| compound | space group | case | theory | remark | theoretical minimum direct band gap [eV] |
|---|---|---|---|---|---|
| Pt3TeS2Se3 | - | sheet, +1% biaxial strain in its plane | LDA | - | 1.436 |
| Hf3TiO8 | I-42m | - | HSE06+D3(BJ)-ATM | - | 5.250 |
| Cu$_2$ScAlO$_4$ | #164 | - | HSE06 | - | 3.797 |
| Cd$_2$Hg$_3$S$_3$Se$_2$ | #160 | - | HSEsol | - | 0.454 |
| RbNaCO$_3$ | #156 | - | revPBE+D3(BJ) | - | 3.294 |
| Hg$_2$STe | #156 | -1% biaxial strain in the (0001) plane | r2SCANh | doubtful: the k-mesh, or the interpolation on it, may be too coarse | 0.270 |
| Sn$_2$SSe$_3$ | #164 | +0.5% biaxial strain in the (0001) plane | LDA | - | 0.858 |
| Ca$_2$Ge | #225 | - | r²SCAN | - | 0.827 |